First-principles data

In$_2$Sr$_3$Ge$_4$ [C2/m] by r²SCAN -> reflectance (λ = 450 nm) 52 %, reflectance (λ = 550 nm) 50 %, reflectance (λ = 633 nm) 50 %, reflectance (λ = 650 nm) 49 %
AgErGe [P$\bar{6}$2m] by r²SCAN -> average net Bader charge per Er atom 1.60 e, average net Bader charge per Ag atom -0.46 e, average net Bader charge per Ge atom -1.14 e
Pt$_3$ZrCa$_2$Si$_4$ [P$\bar{4}$m2] by r²SCAN -> main component V$_{zz}$ of the EFG tensor at Ca 1.22 ×10²¹ V/m², EFG asymmetry parameter η at the Ca site 0.60, magnitude of the Ca quadrupole coupling constant 1.20 MHz, max. NQR freq. (Ca) 0.247 MHz, main component V$_{zz}$ of the EFG tensor at Zr 3.14 ×10²¹ V/m², EFG asymmetry parameter η at the Zr site 0.00
Bi$_4$CsF$_{13}$ [I$\bar{4}$] by r²SCAN -> average Bader volume of Cs 32.2 Å3, average Bader volume of Bi 17.2 Å3, average Bader volume of F 14.0 Å3
HfZrIr2As2 [Pm] by r²SCAN -> As 4s electron count per atom (filled states) 1.6, DOS-weighted average of E − E$_{VBM}$ over occupied As 4s states -11.71 eV, As 4p electron count per atom (filled states) 3.7, DOS-weighted average of E − E$_{VBM}$ over occupied As 4p states -3.90 eV
Ba2PtSi [R3m] by r2SCAN+rVV10 -> Ba 5p electron count per atom (filled states) 6.0, occupied Ba 5p band centre relative to E$_F$ -13.98 eV, Pt 5d electron count per atom (filled states) 9.2, occupied Pt 5d band centre relative to E$_F$ -3.44 eV, Si 3p electron count per atom (filled states) 3.6, occupied Si 3p band centre relative to E$_F$ -2.46 eV
PdCa$_3$Sb$_3$ [C2/m] by HSE06 -> calculated band gap with SOC 0.00 eV
C6H4AgNO2 [P21/c] by r2SCAN+rVV10 -> energy separation ΔE to the next valence band 0.00 eV
LiSn2SeS3 [R-3m] by r²SCAN -> light transmittance τ$_v$ of a 10 nm layer 77 %, width of the energy range where the principal components of Re ε differ in sign 0.00 eV, mean interband ε″ (800–2500 nm) 1.3
K3ReH8 [I-42m] by r²SCAN -> main component V$_{zz}$ of the EFG tensor at Re 15.3 ×10²¹ V/m², EFG asymmetry parameter η at the Re site 0.00, magnitude of the Re quadrupole coupling constant 719 MHz, max. NQR freq. (Re) 216 MHz
VTiGeN [P$\bar{3}$m1] by r²SCAN -> N(E$_F$) 0.60 per eV per atom
C9H10Br2N2O3 [P-1] by r2SCAN+rVV10 shifted to the HSE06 gap -> direct absorption edge (α = 1 μm⁻¹) 4.22 eV, calculated onset–gap separation (E$_{onset}$ − E$_{gap}$) 0.01 eV, direct absorption edge (α = 10 μm⁻¹) 4.26 eV, 589 nm absorption coefficient due to k-conserving transitions 0.00 per μm, ideal solar cell efficiency for a 0.5 μm thick absorber with direct absorption only 0.0 %
SrAt2 [P-3m1] by r2SCAN+rVV10 -> m$_e$* (∥ ab) 0.22 m_0, electron effective mass along c 0.24 m_0
NaKSeO$_3$ [P$\bar{3}$m1] by r²SCAN -> average volume per atom 15.7 Å^3/atom
Y4MnGa12 [Im-3m] by r2SCAN with spin–orbit coupling -> Mn orbital moment for magnetization along the a axis 0.010 μ_B
V$_4$Ti$_2$As$_3$N$_3$ [C2/c] by r²SCAN -> Ti 3d electron count per atom (filled states) 2.7, occupied Ti 3d band centre relative to E$_F$ -3.37 eV, V 3d electron count per atom (filled states) 3.8, occupied V 3d band centre relative to E$_F$ -2.68 eV, As 4s electron count per atom (filled states) 1.6, occupied As 4s band centre relative to E$_F$ -12.03 eV
Ni$_4$Zr$_3$Sb$_2$As$_2$ [I$\bar{4}$2m] by r²SCAN -> calculated band gap 0.60 eV
ZrEuS$_3$ [Pnma] by r²SCAN -> K$_0$ 75 GPa
NiFe$_2$Nb [P4/mmm] by r²SCAN -> Nb 4d electron count per atom (filled states) 4.4, occupied Nb 4d band centre relative to E$_F$ -3.18 eV, Fe 3d electron count per atom (filled states) 6.8, occupied Fe 3d band centre relative to E$_F$ -2.43 eV, Ni 3d electron count per atom (filled states) 8.8, occupied Ni 3d band centre relative to E$_F$ -2.33 eV
SnAg$_2$GeSe$_4$ [Pmn2$_1$] by r2SCAN+rVV10 -> energy separation ΔE to the next valence band 0.00 eV
Pd$_4$AgO$_8$ [R$\bar{3}$m] by r²SCAN -> ρλ figure of merit along the worst transport axis 82.1 ×10⁻¹⁶ Ω m², current spin polarisation P 99 %
Hg$_2$Rb$_3$F$_7$ [I4/mmm] by HSE06 -> calculated band gap 3.02 eV
K10O3Br4 [I4/mmm] by HSE06 -> calculated band gap 2.19 eV
CaNaBr$_3$ [R$\bar{3}$] by r2SCAN+rVV10 -> electron DOS effective mass 0.34 m_0, conduction band effective density of states N$_c$ at 300 K 5.1e+18 cm⁻³, energy separation between the two lowest conduction bands 0.76 eV, hole eff. mass 2.6 m_0, hole density-of-states effective mass 2.9 m_0, N$_V$ (300 K) 1.3e+20 cm⁻³